{"compound": "H interstitial in amorphous In-Ga-Zn-O (In:Ga:Zn = 1:2:1)", "system": "realization no. 2 of the 171-atom cell", "method": "DD-PBE0 + transition-state theory with r2SCAN prefactors", "remark": "a learned potential made the glass; the activation energy is too high, to judge by measurements", "common logarithm of the defect's diffusion coefficient in cm² s⁻¹, charge state +1, 100 °C": -19.7, "common logarithm of the defect's diffusion coefficient in cm² s⁻¹, charge state +1, 200 °C": -15.9, "common logarithm of the defect's diffusion coefficient in cm² s⁻¹, charge state +1, 300 °C": -13.4, "common logarithm of the defect's diffusion coefficient in cm² s⁻¹, charge state +1, 400 °C": -11.7}
{"compound": "amorphous In-Ga oxide (In:Ga = 2:1)", "system": "Ga atom (neighbours O at 1.82, 1.83, 1.86 and 1.90 Å; nearest metal Ga at 3.12 Å), defect-free, quenched sample 1", "method": "r2SCAN ΔSCF", "remark": "not checked against measurements; a learned potential made the glass", "ΔBE(Ga 2p) relative to the Ga mean in the defect-free film [eV]": 0.24}
{"compound": "[SnF(OH)5]²⁻ dissolved in water", "system": "octahedral, spin multiplicity 1", "method": "ωB97M-V/SMD//B3LYP-D4 with no outer waters", "orbital energy of the HOMO [eV]": -10.017, "LUMO energy level (E_LUMO, potentially a diffuse state) [eV]": 0.597, "ΔG_solv (implicit solvent) [kJ mol⁻¹]": -916.9, "electric dipole moment with respect to the center of mass [D]": 4.39}
{"compound": "Hf2Ni2Sn", "space_group": "P42/mnm", "system": "r2SCAN structure", "method": "DFT-HSE06", "vF (Fermi-surface average) [×10⁵ m/s]": 3.76}
{"compound": "Si-terminated bare CoSi2(111) surface (outermost trilayer Si-Co-Si)", "system": "surface Si atom (bonded to 3 Co and 2 Si, and to Cl of the adsorbate; level with the adsorbate-free surface's top heavy atom; one of 2 alike) beside intact adsorbed InCl3, adsorbed at an areal density of 0.91/nm²", "method": "RPBE ΔSCF on r2SCAN+rVV10 geometries", "remark": "its lab check passed, but had no case like this; at best metastable, as a reacted form is lower", "BE(Si 2p3/2) relative to the Fermi edge with single-line experimental calibration [eV]": 99.75, "Si 2p3/2 binding energy shift relative to the substrate peak [eV]": 0.25}
{"compound": "R3m-structured InGaZnO4 with 4.9×10²⁰ Si atoms per cubic centimeter in place of 4% of its In atoms", "system": "crystal with separate Ga and Zn layers, neutral dopants in a periodic supercell, undoped r2SCAN lattice parameters, without SOC", "method": "TASK on r2SCAN geometries", "remark": "not checked against measurements", "dopant scattering strength for electrons 0.80 eV from the band edge at scattering vector 0.50 Å⁻¹, as rms matrix element times cell volume [eV Å³]": 30}
{"compound": "a shorted capacitor of polar (Pca21) Hf0.5Zr0.5O2 (001) between Mo(110) electrodes", "system": "8 cation planes thick, ordered alloy, at +2% biaxial strain, bcc Mo strained to fit the film, abrupt single-domain model, polarization counted from cubic fluorite", "method": "r2SCAN+rVV10", "remark": "not checked against measurements", "out-of-plane polarisation at the film centre normalised to the bulk value [%]": 102}
{"compound": "two-atom system of uncharged Cl and Ir in free space", "system": "collision: head-on, energy: CM frame, electronic state: lowest found", "method": "scalar-relativistic r2SCAN", "remark": "not checked against measurements; lacks spin-orbit coupling, which matters here", "turning-point distance for a collision energy of 1 eV [angstrom]": 1.660, "turning-point distance for a collision energy of 3 eV [angstrom]": 1.602, "turning-point distance for a collision energy of 10 eV [angstrom]": 1.472, "turning-point distance for a collision energy of 30 eV [angstrom]": 1.291, "turning-point distance for a collision energy of 100 eV [angstrom]": 1.053}